{"formula": "Y2MnSi2", "sg": "No. 12", "xc": "Meep, on r2SCAN", "wire-grid polarizer extinction ratio at 365 nm [dB]": 26.5, "transmission of the wire grid at 365 nm [%]": 65}
{"formula": "FeTa3S6", "sg": "No. 182", "xc": "Meep, on r2SCAN+rVV10", "wire-grid polarizer extinction ratio at 365 nm [dB]": 24.2, "transmission of the wire grid at 365 nm [%]": 68}